Computed values

Formula & Symmetry & Functional & Result \\
\hline
YPd3Cu2 & P6/mmm & r²SCAN & free-carrier plasma energy without interband screening 4.53 eV; minimum unscreened ħω_p over polarizations 3.99 eV; ħω of the lowest plasmon 8.08 eV; −ε′/ε″ (633 nm) 0.22; solar absorptance at zero transmittance 37 %; visible light transmission (VLT) through a 10 nm film 21 % \\
TiPd5Sn & P4/mmm & r²SCAN & resistivity–mean free path product along the worst axis 40.0 ×10⁻¹⁶ Ω m² \\
MgAg7Zn2Sb2 & Cmmm & r²SCAN & mean net atomic charge of Mg from Bader analysis 1.58 e; mean net atomic charge of Ag from Bader analysis -0.26 e; mean net atomic charge of Zn from Bader analysis 0.32 e; mean net atomic charge of Sb from Bader analysis -0.20 e \\
C9H12CuN4O4 & P-1 & r2SCAN+rVV10 & E above hull 188 meV per atom; E_coh 4.75 eV per atom; D_calc 1.83 g cm⁻³ \\
LuNbO4 (lutetium niobate) & C2/m & r²SCAN & enthalpy of formation -3.34 eV per atom \\
FePd2Pt9 & P4/mmm & r²SCAN & max. atomic-sphere spin moment ms 3.57 μB \\
Tb2Si2O7 & P-1 & r2SCAN shifted to the HSE06 gap & RI at 589 nm (33° from the c axis) 1.78; n(589 nm) at 18° from the b axis 1.79; refractive index at 589 nm in a direction 38° from the a axis 1.81 \\
YSc2Sn & Cmcm & r²SCAN & mean net atomic charge of Y from Bader analysis 1.55 e; mean net atomic charge of Sn from Bader analysis -2.40 e \\